First-principles data

Formula & System & Functional & Remark & Direction-averaged optical permittivity \\
\hline
HfO$_2$:(Si,Sn) in the polar Pca2₁ phase, on 3.12% and 3.12% of cation sites respectively & fully relaxed, single Hf$_{30}$SiSnO$_{64}$ SQS & r2SCAN & not checked against measurements & 4.65 \\
tetragonal (P42/nmc) Hf0.5Zr0.5O2 with Er on 6.25% of the cation sites and compensating vacancies on 1.56% of the O sites & clamped to the polar phase's (001) plane at 0% biaxial strain, in its own lowest orientation, one quasi-random Hf15Zr15Er2O63 cell & r2SCAN & not checked against measurements; the tetragonal cell is distorted, and is tetragonal only on average & 4.80 \\
P42/nmc tetragonal Hf$_{0.5}$Zr$_{0.5}$O$_2$, Zn on 6.25% of cation sites, compensating O vacancies on 3.12% of O sites & fully relaxed, single Hf$_{15}$Zr$_{15}$Zn$_2$O$_{62}$ SQS & HSE06 & not checked against measurements & 4.50 \\
P42/nmc tetragonal HfO$_2$, Dy on 18.8% of cation sites, compensating O vacancies on 4.69% of O sites & fully relaxed, single Hf$_{26}$Dy$_6$O$_{61}$ SQS & PBEsol & not checked against measurements; the tetragonal cell is distorted, and is tetragonal only on average; nearer to cubic than to tetragonal & 5.00 \\
P42/nmc tetragonal ZrO$_2$, Cr on 18.8% of cation sites, compensating O vacancies on 4.69% of O sites & fully relaxed, single Zr$_{26}$Cr$_6$O$_{61}$ SQS & LDA & not checked against measurements; the tetragonal cell is distorted, and is tetragonal only on average; the gap is narrow, which makes responses unsure & 6.15 \\
polar orthorhombic (Pca21) ZrO$_2$ with Fe on 6.25% of the cation sites and compensating vacancies on 1.56% of the O sites & fully relaxed, single Zr$_{30}$Fe$_2$O$_{63}$ SQS & HSE06 & not checked against measurements & 4.71 \\
monoclinic (P21/c) ZrO2 with Al on 6.25% of the cation sites, Gd on 6.25% of the cation sites and compensating vacancies on 3.12% of the O sites & stress-free, one quasi-random Zr28Al2Gd2O62 cell & r2SCAN & not checked against measurements & 4.66 \\
monoclinic (P21/c) HfO2 with Yb on 18.8% of the cation sites and compensating vacancies on 4.69% of the O sites & stress-free, one quasi-random Hf26Yb6O61 cell & r2SCAN+rVV10 & not checked against measurements & 4.39 \\
3.12 cat.% Y + 3.12 cat.% Sc co-doped tetragonal Hf$_{0.5}$Zr$_{0.5}$O$_2$ (P42/nmc) with compensating O vacancies on 1.56% of O sites & fully relaxed, single Hf$_{15}$Zr$_{15}$YScO$_{63}$ SQS & r2SCAN & not checked against measurements; the tetragonal cell is distorted, and is tetragonal only on average & 4.80 \\
polar orthorhombic (Pca21) HfO2 with Zn on 9.38% of the cation sites and compensating vacancies on 4.69% of the O sites & stress-free, one quasi-random Hf29Zn3O61 cell & PBEsol & not checked against measurements & 5.04 \\
HfO$_2$ in the tetragonal P42/nmc phase with 6.25% titanium substitution on the cation sublattice & in-plane lattice fixed to the polar phase's (001) plane at 0% biaxial strain, most stable orientation of this phase, one Hf$_{30}$Ti$_2$O$_{64}$ special quasirandom structure & PBEsol & not checked against measurements; the tetragonal cell is distorted, and is tetragonal only on average & 5.22 \\
polar orthorhombic (Pca21) HfO$_2$ with Fe on 6.25% of the cation sites and compensating vacancies on 1.56% of the O sites & fully relaxed, single Hf$_{30}$Fe$_2$O$_{63}$ SQS & HSE06 & not checked against measurements & 4.45 \\
monoclinic (P21/c) HfO2 with Ce on 12.5% of the cation sites, with the dopants filling adjacent cation planes in turn, normal to the polar phase's c axis & stress-free, Hf28Ce4O64 cell & r2SCAN & not checked against measurements & 4.81 \\
P42/nmc tetragonal Hf$_{0.5}$Zr$_{0.5}$O$_2$, Gd on 12.5% of cation sites, compensating O vacancies on 3.12% of O sites & in-plane lattice fixed to the polar phase's (001) plane at 0% biaxial strain, most stable orientation of this phase, one Hf$_{14}$Zr$_{14}$Gd$_4$O$_{62}$ special quasirandom structure & r2SCAN & not checked against measurements; the tetragonal cell is distorted, and is tetragonal only on average & 4.79 \\
Pca21-phase Hf$_{0.5}$Zr$_{0.5}$O$_2$ doped with 3.12% Al and 3.12% Y (cation-site basis) and containing 1.56% compensating O vacancies (O-site basis) & fully relaxed, single Hf$_{15}$Zr$_{15}$AlYO$_{63}$ SQS & PBEsol & not checked against measurements & 5.20 \\
polar orthorhombic (Pca21) ZrO$_2$ with Lu on 6.25% of the cation sites and compensating vacancies on 1.56% of the O sites & fully relaxed, single Zr$_{30}$Lu$_2$O$_{63}$ SQS & PBEsol & not checked against measurements & 5.43 \\
monoclinic (P21/c) HfO2 with Si on 12.5% of the cation sites, with the dopants filling adjacent cation planes in turn, normal to the polar phase's b axis & stress-free, Hf28Si4O64 cell & PBEsol & not checked against measurements & 4.80 \\
3.12 cat.% Ga + 3.12 cat.% Sc co-doped tetragonal ZrO$_2$ (P42/nmc) with compensating O vacancies on 1.56% of O sites & fully relaxed, single Zr$_{30}$GaScO$_{63}$ SQS & PBEsol & not checked against measurements & 5.52 \\
polar orthorhombic (Pca21) Hf$_{0.5}$Zr$_{0.5}$O$_2$ with Ni on 6.25% of the cation sites and compensating vacancies on 3.12% of the O sites & fully relaxed, single Hf$_{15}$Zr$_{15}$Ni$_2$O$_{62}$ SQS & r2SCAN+rVV10 & not checked against measurements & 4.86 \\
Hf$_{0.5}$Zr$_{0.5}$O$_2$ in the tetragonal P42/nmc phase with 6.25% silicon substitution on the cation sublattice & in-plane lattice fixed to the polar phase's (111) plane at +1% biaxial strain, most stable orientation of this phase, one Hf$_{15}$Zr$_{15}$Si$_2$O$_{64}$ special quasirandom structure & PBEsol & not checked against measurements; the tetragonal cell is distorted, and is tetragonal only on average & 5.20 \\
P42/nmc tetragonal ZrO$_2$, La on 6.25% of cation sites, compensating O vacancies on 1.56% of O sites & in-plane lattice fixed to the polar phase's (001) plane at -1% biaxial strain, most stable orientation of this phase, one Zr$_{30}$La$_2$O$_{63}$ special quasirandom structure & r2SCAN+rVV10 & not checked against measurements & 5.04 \\
Pca21-phase HfO$_2$ doped with 6.25% La and 6.25% Sc (cation-site basis) and containing 3.12% compensating O vacancies (O-site basis) & fully relaxed, single Hf$_{28}$La$_2$Sc$_2$O$_{62}$ SQS & r2SCAN+rVV10 & not checked against measurements & 4.70 \\
P42/nmc tetragonal Hf$_{0.5}$Zr$_{0.5}$O$_2$, Ga on 12.5% of cation sites, compensating O vacancies on 3.12% of O sites & in-plane lattice fixed to the polar phase's (001) plane at +2% biaxial strain, most stable orientation of this phase, one Hf$_{14}$Zr$_{14}$Ga$_4$O$_{62}$ special quasirandom structure & r2SCAN & not checked against measurements; the tetragonal cell is distorted, and is tetragonal only on average & 4.63 \\
P42/nmc tetragonal HfO$_2$, Pb on 6.25% of cation sites, compensating O vacancies on 3.12% of O sites & fully relaxed, single Hf$_{30}$Pb$_2$O$_{62}$ SQS & LDA & not checked against measurements; the tetragonal cell is distorted, and is tetragonal only on average & 5.25 \\
sub-stoichiometric tetragonal ZrO$_2$ (P42/nmc) with 1.56% uncompensated vacancies on O sites & epitaxially matched to polar-phase (001) at -2% in-plane biaxial strain, oriented to minimize its own energy, Zr$_{32}$O$_{63}$ cell & r2SCAN+rVV10 & not checked against measurements & 5.32 \\
tetragonal (P42/nmc) ZrO2 with Ce on 6.25% of the cation sites & clamped to the polar phase's (001) plane at -1% biaxial strain, in its own lowest orientation, one quasi-random Zr30Ce2O64 cell & PBEsol & not checked against measurements & 5.73 \\
tetragonal (P42/nmc) Hf0.5Zr0.5O2 with Sc on 6.25% of the cation sites and compensating vacancies on 1.56% of the O sites & clamped to the polar phase's (001) plane at -1% biaxial strain, in its own lowest orientation, one quasi-random Hf15Zr15Sc2O63 cell & r2SCAN+rVV10 & not checked against measurements & 4.90 \\
P21/c ZrO$_2$ with 12.5% of the cations replaced by Lu, charge-balanced by O vacancies at 3.12% site concentration & fully relaxed, single Zr$_{28}$Lu$_4$O$_{62}$ SQS & PBEsol & not checked against measurements & 5.12 \\
P21/c monoclinic Hf$_{0.5}$Zr$_{0.5}$O$_2$ with 3.12% La and 3.12% Ga cation-site substitution and 1.56% compensating O-site vacancies & fully relaxed, single Hf$_{15}$Zr$_{15}$LaGaO$_{63}$ SQS & r2SCAN & not checked against measurements & 4.67 \\
monoclinic (P21/c) ZrO2 with Mg on 3.12% of the cation sites and Mo on 3.12% of the cation sites & stress-free, one quasi-random Zr30MgMoO64 cell & HSE06 & not checked against measurements & 4.55 \\
Pca21-phase Hf$_{0.5}$Zr$_{0.5}$O$_2$ doped with 12.5% Al and 6.25% Ce (cation-site basis) and containing 3.12% compensating O vacancies (O-site basis) & fully relaxed, single Hf$_{13}$Zr$_{13}$Al$_4$Ce$_2$O$_{62}$ SQS & r2SCAN & not checked against measurements; the polar phase is strongly distorted & 4.80 \\
ZrO$_2$ in the tetragonal P42/nmc phase with 6.25% silicon substitution on the cation sublattice & in-plane lattice fixed to the polar phase's (111) plane at -3% biaxial strain, most stable orientation of this phase, one Zr$_{30}$Si$_2$O$_{64}$ special quasirandom structure & r2SCAN+rVV10 & not checked against measurements; the tetragonal cell is distorted, and is tetragonal only on average & 4.94 \\